Calculated properties

| Compound | Symmetry | System | Functional | Result |
|---|---|---|---|---|
| O4Ti2V (3 1 -1) | C2/m | on: cation | r²SCAN+U | H2O adsorption energy (ΔE_ads) at a cationic metal or metalloid center -0.83 eV; NH3 adsorption energy (ΔE_ads) at a cationic metal or metalloid center -0.92 eV; E_ads(H2O) − E_ads(NH3) on a metal or metalloid ion 0.08 eV |
| FeO6Sr2W (1 0 -1) | P21/c | on: cation | r²SCAN+U | H2O adsorption energy (ΔE_ads) at a cationic metal or metalloid center -0.92 eV |